DFT results

| compound | symmetry | system | method | remark | result |
|---|---|---|---|---|---|
| Zr(PO4)F | C2/c | Zr self-interstitial | HSE | further charges may be stable | donor ionization energy (+/0) 0.61 eV |
| Mg3WN4 | Pmn21 | antisite W on the N sublattice, site 2a: 0 0.83 0.14 | HSE | further charges may be stable | (2+/+) double donor level below the conduction band 2.33 eV; (-/2-) double acceptor level below the conduction band 0.76 eV |
| tin(II) oxysulfate | P-421c | Nd at the Sn position, 8e (0.01, 0.16, 0.13) | HSE | 4f levels left out | (+/3-) transition level below the conduction band 1.01 eV |
| CaMg(AsO4)F | C2/c | Mo on As's site | HSE | - | (0/-) acceptor level below the conduction band 0.86 eV |